First-principles data

We ran r2SCAN+rVV10 on a gain peak (mostly the Si-H stretch of SiH bonded to two Ge and Si) in the infrared difference spectrum (after less before, reacting groups only, field normal to the surface, 20 cm-1 line width) of the step SiH2* → SiH* + H* (bridging neighbouring atoms of two dimers in one row (Ge and Ge)) on otherwise bare Si(001)-2×1 (2.4 nm² cell) (remark: the product may have lower forms) and found that its harmonic vibrational wavenumber ν̃ is 2083 cm-1.
We ran r2SCAN+rVV10 on the band of the Mo-O stretch of O bonded to C and three Mo (mixed with the skeletal bend at Mo bonded to 10 Mo and O; the lower in wavenumber of 2 such; one mode per cell) at the reacting site before the step OMe* → H2C=O* + H* (earlier: OMe is adsorbed alone) on clean Mo(110) surface (1.1 nm² cell) (remark: such values missed their lab check in r2SCAN+rVV10) and found that its harmonic vibrational wavenumber ν̃ is 323 cm-1 and its harmonic wavenumber after deuteration (H → D) is 309 cm-1.
We ran RPBE at r2SCAN's lattice on magnesium substituting for indium paired with antisite phosphorus on the indium sublattice in zinc blende InP (charge -1, C1 symmetry, local vibrational mode: the highest of 14 found about its light atoms) (remark: further local modes may be missing) and found that its vibrational wavenumber in the harmonic approximation using a cell with 64 sites and a single k point is 414 cm-1.
We ran r2SCAN+rVV10 on the band of the Si-O stretch of O bonded to Ga and Si (mixed with the scissor of SiH2 bonded to two O; one mode per cell) at the reacting site after the step O-SiH3* + H2O → O-SiH2(OH)* + H2 (earlier: SiH3(NiPr2) binds at O-H and loses NiPr2 as HNiPr2) on InGaZnO4 (amorphous, surface OH: 6.9 nm⁻²) (1.2 nm² cell) (remark: such values missed their lab check in r2SCAN+rVV10; one small patch, and a learned potential made the glass; the product may have lower forms) and found that its harmonic vibrational wavenumber ν̃ is 1006 cm-1 and its harmonic wavenumber after deuteration (H → D) is 1008 cm-1.
We ran HSE06 at r2SCAN's lattice on phosphorus substituting for silicon paired with a silicon vacancy in 4H-CSi in P6_3mc (4H polytype, charge -1, Cs symmetry, local vibrational mode: the highest of 2, mainly a stretch of C-P) and found that its ω_harm is 1038 cm-1.
We ran rev-vdW-DF2 on the band of the O-H stretch of hydrogen-bonded OH bonded to two Al (mixed with the O-H stretch of weakly hydrogen-bonded OH bonded to two Al; one mode per cell) at the reacting site after the step O-H* + SiH2Cl2 → O-SiH2Cl* + HCl on (0001)-oriented α-Al2O3 with a hydroxylated surface (15.3 bridging OH sites/nm²) (1.4 nm² cell) (remark: such values missed their lab check in r2SCAN+rVV10; the product may have lower forms) and found that its harmonic vibrational wavenumber ν̃ is 3649 cm-1.
We ran rev-vdW-DF2 on the band of the rock of CH3 bonded to O (6 modes per cell) at the reacting site before the step O-Hf(OMe)3* + H2O → O-Hf(OH)(OMe)2* + MeOH (earlier: Hf(OMe)4 monomer binds at O-H and loses OMe as MeOH) on α-cristobalite SiO2(101) with 4.9 single silanols per nm² (1.6 nm² cell) (remark: such values missed their lab check in r2SCAN+rVV10) and found that its intensity-weighted band centre (harmonic) is 1142 cm-1.
When the band of the symmetric Ru-F stretch of F bonded to three Ru (one mode per cell) at the reacting site before the step F* + SiF3* → SiF4 (earlier: SiF4 dissociates at its bond to F) on bare Ru(0001) (1.0 nm² cell) is calculated with GGA-PBEsol (remark: such values missed their lab check in r2SCAN+rVV10), the harmonic vibrational wavenumber ν̃ is 384 cm-1.
We ran GGA-PBEsol on the band of the symmetric Si-C stretch of CH3 bonded to Si (one mode per cell) at the reacting site after the step S-H* + SiMe3(NMe2) → S-SiMe3* + HNMe2 on Ge(100)-(2×1) surface made up of H–Ge–Ge–SH dimers with all SH groups on one side of the row (1.3 nm² cell) (remark: the product may have lower forms) and found that its harmonic vibrational wavenumber ν̃ is 618 cm-1.
When As on N's site next to interstitial Be in wurtzite GaN in P63mc (charge +2, Cs symmetry, local vibrational mode: the 3rd highest of 7, mostly of atoms other than the defect's Be, in a phonon gap) is calculated with r²SCAN (remark: its lab check passed, but had no case like this), the ω_harm is 504 cm-1.
When the band of the antisymmetric deformation of CH3 bonded to Si (mixed with the antisymmetric deformation of CH3 bonded to N; umbrella of CH3 bonded to N; 7 modes per cell) at the reacting site after the step SiMe3(NMe2) → SiMe3* + NMe2* on clean Cu(100) surface (1.0 nm² cell) is calculated with GGA-PBEsol (remark: such values missed their lab check in r2SCAN+rVV10; the product may have lower forms), the intensity-weighted band centre (harmonic) is 1355 cm-1.
When chlorine substituting for selenium paired with nitrogen substituting for selenium in sphalerite SeZn (charge 0, Cs symmetry, local vibrational mode: the highest of 4, mainly a stretch of Zn-N) is calculated with RPBE at r2SCAN's lattice, the vibrational wavenumber in the harmonic approximation using a cell with 64 sites and a single k point is 577 cm-1.